{"compound": "Ni", "space_group": "Fm-3m", "system": "freestanding [100]-oriented nanowire, 1 nm in diameter,, 26 atoms per repeat, 300 K, current along the wire", "method": "DFT-PBEsol", "remark": "not checked against measurements; a lower magnetic state may have been missed", "ballistic conductance [G₀]": 11.6, "ballistic conductance per cross-sectional area [×10¹⁵ S/m²]": 1.15, "ratio to the bulk's ballistic conductance per area": 0.592, "ratio to the bulk's conductivity (at the same constant relaxation time)": 0.590, "share of the ballistic conductance in the majority spin channel [%]": 46}
{"compound": "ZrSi2", "space_group": "Cmcm", "system": "freestanding [001]-oriented nanowire, 1.32 nm in diameter,, 30 atoms per repeat, as Zr10Si20, 300 K, current along the wire", "method": "DFT (r2SCAN)", "remark": "not checked against measurements", "ballistic conductance (Fermi level shifted by -0.2 eV) [G₀]": 4.69, "ballistic conductance (Fermi level shifted by -0.1 eV) [G₀]": 3.95, "ballistic conductance (Fermi level shifted by +0.1 eV) [G₀]": 5.63, "ballistic conductance (Fermi level shifted by +0.2 eV) [G₀]": 7.44}
{"compound": "ScAl", "space_group": "Pm-3m", "system": "freestanding [110]-oriented nanowire, 0.78 nm in diameter,, 12 atoms per repeat, as Al6Sc6, 300 K, current along the wire", "method": "PBEsol on rescaled r2SCAN geometries", "remark": "not checked against measurements", "ballistic conductance [G₀]": 1.26, "ballistic conductance per cross-sectional area [×10¹⁵ S/m²]": 0.205, "ratio to the bulk's ballistic conductance per area": 0.537, "ratio to the bulk's conductivity (at the same constant relaxation time)": 0.213, "share of the ballistic conductance in the majority spin channel [%]": 52}
{"compound": "Al3Zr", "space_group": "I4/mmm", "system": "freestanding [110]-oriented nanowire, 0.79 nm in diameter,, D023 structure, 16 atoms per repeat, as Al12Zr4, 300 K, current along the wire", "method": "PBEsol + non-self-consistent spin-orbit coupling on rescaled r2SCAN geometries", "remark": "not checked against measurements; very sensitive to the Fermi level; run without spin, though it may be magnetic", "ballistic conductance (Fermi level shifted by -0.2 eV) [G₀]": 4.16, "ballistic conductance (Fermi level shifted by -0.1 eV) [G₀]": 2.94, "ballistic conductance (Fermi level shifted by +0.1 eV) [G₀]": 3.85, "ballistic conductance (Fermi level shifted by +0.2 eV) [G₀]": 4.26}